Calculated properties

missing O atom near the interface of amorphous Al2O3 with amorphous InGaZn4O7, at a depth of 0.2 Å in amorphous Al2O3 from interface 1, with 1 Al, 1 Ga and 2 Zn nearest neighbors by HSE06 (remark: one site in one model; a metastable level; a nearby site is lower; a lower state of another sort isn't counted; not converged with the cell's size; this method missed its lab check) → thermodynamic transition level ε(+1/0) relative to the valence band maximum of amorphous InGaZn4O7 2.21 eV, energy from the +1/0 transition level up to the amorphous InGaZn4O7 CBM 0.27 eV, thermodynamic transition level ε(+1/0) relative to the valence band maximum of amorphous Al2O3 2.07 eV, energy from the +1/0 transition level up to the amorphous Al2O3 CBM 3.37 eV
Si(110) surface with H termination, reaction SnH4(g) + H* → SnH3* + H2(g) (exchange with a surface group; the molecule's Sn atom gives one of its own H atoms to the leaving group, and takes the surface's) at a surface Si atom, surface cell area 1.25 nm² by RPBE//r2SCAN+rVV10 (remark: not checked against measurements) → energy of adsorption before reaction, with negative values for bound states 0.10 eV, energy change on going from the separated reactants to the separated products -0.06 eV, ΔE_rxn from the separated reactants to the adsorbed products, prior to desorption -0.05 eV, E_des of the gaseous product -0.01 eV
a-InGaZnO4 model prepared by cooling at 3 K/ps, O atom (bonded to 1 In, 1 Ga and 2 Zn; 2.81 Å from the defect) at an O vacancy (charge +2; the missing O was bonded to 1 In and 2 Ga; nearest metals Ga at 2.4 Å, Zn at 2.7 Å, Ga at 2.7 Å, In at 2.8 Å and Zn at 2.8 Å) by r2SCAN (remark: such values missed their lab check; a learned potential made the glass) → ¹⁷O quadrupolar coupling constant C_Q -2.84 MHz, η (EFG) 0.49
porous organosilicate glass (SiCOH) with two methyl groups to three Si (modelled as Si27C18O45H54), one H2 molecule, at one cell's bottleneck, centred 2.85 Å from the nearest atom of the undisturbed glass, closest contact H to H 2.73 Å by transition-state theory on r2SCAN+rVV10 (remark: not checked against measurements; the glass is a bond-switching model; may be far too high, as there is hardly a barrier; the gas only turns or shifts at the saddle; a lower path may be missing; the top is approximate, as no saddle converged; uncertain by an order of magnitude or more; a real film may be far more permeable) → log_10 of the 25 °C dilute-gas permeability through that cell, expressed in mol s⁻¹ m⁻¹ Pa⁻¹ -11.3, log_10 of the 200 °C dilute-gas permeability through that cell, expressed in mol s⁻¹ m⁻¹ Pa⁻¹ -11.2, log_10 of the 400 °C dilute-gas permeability through that cell, expressed in mol s⁻¹ m⁻¹ Pa⁻¹ -11.1
enolic acetylacetone (acacH) on clean Pt(111), undissociated, 0.94 molecules/nm² by rev-vdW-DF2 (remark: the same calculation in r2SCAN+rVV10 missed its lab check) → adsorption energy (negative if bound) -1.15 eV
a 2-atom Pt cluster on Ti(0001), lowest flat-lying form by PBEsol (remark: includes a change of the slab's own moment; the program warned about an electronic state; the slab's magnetism may be an artefact) → d_min(Pt-Pt) in the cluster 2.99 Å, d_min(Ti_surf) 2.42 Å, μ_spin(cluster), Hirshfeld 0.0 μB, adhesion energy relative to the free cluster frozen in its supported geometry (positive = bound) 13.44 eV
isolated cobalt adatom at an A step on Co(0001) by r2SCAN+rVV10 (remark: this method missed its lab check on barriers) → activation energy for adatom hopping on the upper terrace 0.058 eV, Ed for hopping along the lower side of the step edge 0.216 eV, E_hop for descent over the step (from the upper edge) 0.750 eV, Schwoebel barrier for hopping over the step edge (descent saddle less terrace saddle) 0.927 eV, step-down diffusion barrier via atomic exchange, relative to the upper-edge site 0.246 eV, Ehrlich–Schwoebel barrier for exchange (step-descent saddle energy minus terrace saddle energy) 0.423 eV
HF-mediated Si–O bond scission in the SiO2 model cluster Si(OSiH3)(OH)2-OH in water, extra explicit waters: 3, etchant: 1 M, mechanism: associative by ωB97M-V/SMD//B3LYP-D4 (remark: this method missed its lab check; the change with temperature is unreliable) → Gibbs free energy barrier at 80 °C (largest rise from the reactants or any preceding minimum) 66.1 kJ mol⁻¹, log10 of the per-bond transition state theory rate in s⁻¹ at 80 °C in 1 M etchant 3.1
Ca-doped rutile TiO2 with 1 Ca replacing Ti and 1 O vacancy per 12 formula units, most stable configuration found, fully relaxed, Pm symmetry, ideal rutile axes, a ≤ b by r2SCAN+rVV10 (remark: this method missed its lab check; the rutile cell is partly reconstructed; the rutile cell can't hold a distortion that may lower it; functionals disagree on whether it's polar; the cell is polar, so this may be a frozen ferroelectric's response; undoped rutile TiO2 comes out much too soft) → soft TO mode frequency for E ∥ a 69 cm⁻¹, frequency of the b-polarised soft phonon 69 cm⁻¹, soft-mode frequency along the c axis 39 cm⁻¹, soft-mode fraction of the ionic dielectric constant along a 0.16, fractional soft-mode contribution to ε_ion along b 0.16, soft-mode share of the c-axis lattice permittivity 0.78
the gas-phase dissociation SeMe(SMe) → Se(SMe) + CH3 by B2GP-PLYP-D3(BJ)//ωB97X-D3(BJ) (remark: not checked against measurements) → bond cleavage energy at 0 K 2.21 eV
a bilayer of PtSSe (S-Pt-Se from the bottom) on H-MoTe2 in AbA CbA stacking, sites lettered from the bottom, anions in capitals, strained to a common lattice by rev-vdW-DF2 (remark: not checked against measurements; sensitive to the choice of valence shells) → stacking energy relative to AbA BaC -0.63 meV per unit cell, interlayer gap Δz between the interfacial atomic planes 2.966 Å
amorphous In-Ga-Zn oxide (In:Ga:Zn = 2:3:1), Zn atom (bonded to 5 O at 1.97 to 2.28 Å), defect-free, quenched sample 1 by LAK on r2SCAN geometries (remark: such values missed their lab check; a learned potential made the glass; the sign means little, as η is near 1) → electric quadrupole interaction constant C_Q(⁶⁷Zn) -17.0 MHz